Simulation summary

triclinic C₁₁H₁₀N₂ (P1̄, no. 2); r2SCAN+rVV10; energy offset between the first and second valence bands: 0.06 eV
Cs3PmAc2Te6 (C2/m); r2SCAN+rVV10; energy offset between the first and second valence bands: 0.00 eV
monoclinic LiTlNd₂Mo₄O₁₆ (C2/c, no. 15); r2SCAN; energy offset between the first and second valence bands: 0.00 eV
Cs2SnAs2Se9 (P21); r2SCAN+rVV10; energy offset between the first and second valence bands: 0.00 eV
Cs2AuBr5 (I4mm); r2SCAN+rVV10; energy offset between the first and second valence bands: 0.12 eV
monoclinic HgBeS₂ (Cm, no. 8); r2SCAN; energy offset between the first and second valence bands: 0.33 eV
hexagonal K₆BaO₄ (P6₃mc, no. 186); r2SCAN; energy offset between the first and second valence bands: 0.00 eV
Sr3(AsO4)2 (P21/c); r2SCAN; energy offset between the first and second valence bands: 0.00 eV
monoclinic RbSrPS₄ (P2₁/m, no. 11); r2SCAN+rVV10; energy offset between the first and second valence bands: 0.12 eV
orthorhombic RbPdF₅ (Imma, no. 74); r2SCAN; energy offset between the first and second valence bands: 0.19 eV
cubic Sr₃PBr₃ (I4₁32, no. 214); r2SCAN+rVV10; energy offset between the first and second valence bands: 0.00 eV
triclinic C₁₃H₁₄Cl₂SiZr (P1̄, no. 2); r2SCAN+rVV10; energy offset between the first and second valence bands: 0.00 eV
rhombohedral Zn₃Al₂Se₆ (R3, no. 146); r2SCAN; energy offset between the first and second valence bands: 0.06 eV
monoclinic SrCaSn (P2₁/m, no. 11); r2SCAN; energy offset between the first and second valence bands: 0.03 eV
K5H3Cl2 (C2/m); r2SCAN+rVV10; energy offset between the first and second valence bands: 0.13 eV
trigonal Li₂ZnSe₂ (P3m1, no. 156); r2SCAN+rVV10; energy offset between the first and second valence bands: 0.02 eV
monoclinic C₂H₄K₂N₈O₂ (P2₁/c, no. 14); r2SCAN+rVV10; energy offset between the first and second valence bands: 0.00 eV
tetragonal FrRb₂Au₃ (P4/mmm, no. 123); r2SCAN; energy offset between the first and second valence bands: 1.00 eV
rhombohedral ordered Ba₀.₅Sr₀.₅O (R3̄m, no. 166); r2SCAN; energy offset between the first and second valence bands: 0.00 eV
monoclinic Na₃TbEr₂Te₆ (C2/m, no. 12); r2SCAN+rVV10; energy offset between the first and second valence bands: 0.00 eV
tetragonal RbInH₄ (I4₁/a, no. 88); r2SCAN; energy offset between the first and second valence bands: 0.42 eV
triclinic C₇H₁₀B₂O₅ (P1̄, no. 2); r2SCAN+rVV10; energy offset between the first and second valence bands: 0.01 eV
orthorhombic Y₂OTe₂ (Ibam, no. 72); r2SCAN+rVV10; energy offset between the first and second valence bands: 0.28 eV
rhombohedral Cu₂ZrBr₆ (R3̄, no. 148); r2SCAN+rVV10; energy offset between the first and second valence bands: 0.00 eV
Sr2Bi2O7 (Imma); r2SCAN; energy offset between the first and second valence bands: 0.03 eV
tetragonal AlPS₄ (aluminum thiophosphate) (P4̄2c, no. 112); r2SCAN+rVV10; energy offset between the first and second valence bands: 0.61 eV
tetragonal LiTlS (P4/nmm, no. 129); r2SCAN+rVV10; energy offset between the first and second valence bands: 0.33 eV
rhombohedral Te₄O₉ (R3̄, no. 148); r2SCAN+rVV10; energy offset between the first and second valence bands: 0.02 eV
Ca4AlTi3Si4O19F (P-1); r2SCAN; energy offset between the first and second valence bands: 0.00 eV
hexagonal BaCaSn (P6₃mc, no. 186); r2SCAN; energy offset between the first and second valence bands: 0.21 eV
rhombohedral YAuS₂ (R3̄m, no. 166); r2SCAN+rVV10; energy offset between the first and second valence bands: 0.00 eV
orthorhombic MoO(P₂O₇) (Pnma, no. 62); r2SCAN; energy offset between the first and second valence bands: 0.00 eV